With SevenNet-l3i5 (machine-learned potential), we obtain for ZrTaNbSb (I4/mmm) a formation enthalpy of -0.09 eV per atom.